Simulation summary

We ran r²SCAN+rVV10 on 4L WSe2 (AbA BaB AcA CaC) (sites lettered from the bottom, anions in capitals) (remark: not checked against measurements) and found that its energy of the valence band top at the Gamma point measured from the vacuum level above is -5.104 eV, its proportion of the valence-band-edge state localised in layer 1 from the bottom is 6 %, its proportion of the valence-band-edge state localised in layer 2 from the bottom is 33 %, its proportion of the valence-band-edge state localised in layer 3 from the bottom is 47 %, its proportion of the valence-band-edge state localised in layer 4 from the bottom is 14 % and its energy of the conduction band bottom at 0.53 of the Γ-to-K line with the top-side vacuum level set to zero is -3.842 eV. We ran optB86b-vdW on a 5-layer stack of MoS2 in AbA CaC AbA BaB AcA stacking (sites lettered from the bottom, anions in capitals) (remark: not checked against measurements) and found that its VBM relative to the vacuum level above is -5.575 eV and its conduction band minimum relative to the top vacuum level is -4.599 eV. We ran rev-vdW-DF2 with spin-orbit coupling on a 5-layer stack of WS2 in AbA BcB CbC BcB CaC stacking (sites lettered from the bottom, anions in capitals) (remark: not checked against measurements) and found that its energy of the valence band top at the Gamma point measured from the vacuum level above is -5.422 eV, its proportion of the valence-band-edge state localised in layer 1 from the bottom is 4 %, its proportion of the valence-band-edge state localised in layer 2 from the bottom is 21 %, its proportion of the valence-band-edge state localised in layer 3 from the bottom is 35 %, its proportion of the valence-band-edge state localised in layer 4 from the bottom is 30 % and its proportion of the valence-band-edge state localised in layer 5 from the bottom is 9 %. We ran r²SCAN+rVV10 on a 5-layer stack of BN in Ab Bc Cb Ac Cb stacking (sites lettered from the bottom, anions in capitals) (remark: not checked against measurements) and found that its K-point valence band edge referenced to the upper vacuum level is -5.978 eV, its proportion of the valence-band-edge state localised in layer 1 from the bottom is 100 %, its proportion of the valence-band-edge state localised in layer 2 from the bottom is 0.00 %, its proportion of the valence-band-edge state localised in layer 3 from the bottom is 0.00 %, its proportion of the valence-band-edge state localised in layer 4 from the bottom is 0.00 % and its proportion of the valence-band-edge state localised in layer 5 from the bottom is 0.00 %.